DFT results

We ran r²SCAN on the (01-12) surface of MgTi11B24 (R-3m) and found that its surface energy is 3.69 J/m².

When Pd8Si2P (C2/m) is calculated with r²SCAN, the ΔEf is -0.58 eV/atom.

We ran r²SCAN on a neutral Y vacancy in YZrCo6 (R3m) and found that its vacancy-induced change in total magnetic moment is 2.41 Bohr magnetons.

When SrSi7As10 (P1, triclinic) is calculated with r²SCAN, the ΔEf is -0.23 eV/atom.